Simulation summary

amorphous InGaZnO4 of low density (5.24 g/cm³), Zn atom (neighbours O at 1.90, 1.98 and 2.06 Å; H at 1.62 Å; nearest metal Zn at 2.77 Å; 1.62 Å from the defect) at an O vacancy holding two H (charge 0; as two H on metals; the missing O was bonded to 2 In and 2 Zn; nearest metals In at 1.9 Å, In at 2.2 Å, Zn at 2.3 Å, Zn at 2.3 Å and Ga at 3.4 Å); r²SCAN (remark: not checked against measurements; a learned potential made the glass; with the core hole its sign may differ); ΔE$_B$(Zn 1s, initial state) with respect to the pristine-film Zn average 0.33 eV; initial-state Zn 1s core-level binding energy shift relative to the same atom in the defect-free structure 0.40 eV
SiPh(OMe)3 adsorbed on dried amorphous SiO2, with strained, exposed Si and 1.4 free OH per nm², coverage 0.69 per nm², reacted: split into SiC8H11O2 (on O) and CH3O (on Si), 1 Si-O bond opened; r²SCAN+rVV10 (remark: this method missed its lab check; one small patch, and a learned potential made the glass; the surface is metastable, as it has a lower form; other products may be lower); reactive adsorption energy relative to the gas-phase molecule (negative = exothermic) -2.23 eV